DFT results

Q: What does DFT-r2SCAN give for cubic CuRuIrNi intermetallic (F-43m)?
A: The computed band-gap energy is 0.00 eV.

Task: estimate the PBE+U result for tetragonal potassium manganese mercury fluoride K2MnHgF6 (I4/mmm).
Answer: computed k-mesh bandgap (can be wider than the actual bandgap, values under 0.1 eV given as 0) 0.87 eV

Task: estimate the DFT-PBEsol result for rhombohedral indium aluminum oxide InAlO3 (R3m).
Answer: Voigt–Reuss–Hill shear modulus 88.55 GPa, Young's modulus (Voigt–Reuss–Hill average) 231.0 GPa, C11 303.0 GPa, C12 156.5 GPa and C13 132.0 GPa

Task: estimate the DFT (LDA) result for tetragonal gallium antimonide GaSb (P4/nmm).
Answer: formation energy from the elements 0.18 eV per atom
Experiment gives GaSb (F-43m) a formation enthalpy of -43.9 kJ/mol (298 K).

Task: estimate the DFT-r2SCAN result for a two-dimensional (2D) nanosheet of gallium sulfide GaS (+4.8% in-plane biaxial strain).
Answer: electron affinity 4.39 eV

Q: What does DFT (LDA) give for O3-type CrNaO2 ([1-100] axis strained uniaxially by -1%) (remark: not the ground state)?
A: The computed band-gap energy is 1.01 eV.

Q: What does DFT-PBEsol give for cubic NbZrCaBaO6 (F-43m) (same cell size and shape as BaSrZrNbO6)?
A: The density of electronic states g(E) within roughly 0.2 eV on either side of the Fermi level is 0.208 states/eV per atom.

Task: estimate the PET-MAD-S 1.6 (machine-learned potential) result for cubic BaZrO3 (Pm-3m) (+2.4% uniaxial strain along [111], other dimensions held).
Answer: softest optical mode frequency at q = 0 (negative if unstable) 79.76 cm⁻¹

Task: estimate the PET-OMAD-S (machine-learned potential) result for trigonal indium gallium aluminum arsenide In3GaAl2As6 (P3m1).
Answer: formation energy from the elements -0.27 eV per atom

Q: What does DFT-PBE give for orthorhombic lead hafnium nitride Pb3Hf3N8 (Imm2)?
A: The ρ_calc is 10.21 g/cc, the avg. NN distance rNN is 2.181 Å, the length of lattice vector a is 6.582 Å, the b lattice parameter is 6.587 Å, the cell parameter along the c axis is 9.525 Å and the mean first-shell distance at the Pb site is 2.303 Å.

Q: What does DFT-PBE give for tetragonal Fe7Co3Pd3Ni intermetallic (P4mm) (biaxial ε∥ = +3.6%, (001) plane)?
A: The (001) out-of-plane strain is -5.373 %.

Task: estimate the DFT-HSE06 result for a two-dimensional (2D) nanosheet of SnGeS2Se2 (remark: doubtful).
Answer: ionisation energy 6.30 eV

Q: What does MACE-MPA-0 (machine-learned potential) give for orthorhombic Mo2Ru5Co intermetallic (Amm2)?
A: The V/N is 14.0 Å^3/atom.

Q: What does DFT-PBE give for Co3PtSi4 (R3) (+1.2% shear strain between [0001] and [1-100])?
A: The density of electronic states g(E) within roughly 0.2 eV on either side of the Fermi level is 0.451 states/eV per atom, the elastic strain energy is 0.389 meV per atom and the tangential stress is 0.874 GPa.

Task: estimate the MACE-MPA-0 (machine-learned potential) result for TaVMo (P3m1).
Answer: bulk elastic modulus 242 GPa

Q: What does PBE+D3(BJ) give for tetragonal MgGeO2 (P4mm)?
A: The ρ_calc is 3.624 g/cc, the avg. NN distance rNN is 2.002 Å, the length of lattice vector a is 3.774 Å, the cell parameter along the c axis is 4.149 Å and the mean distance between the germanium site and the 4 closest atoms is 2.095 Å.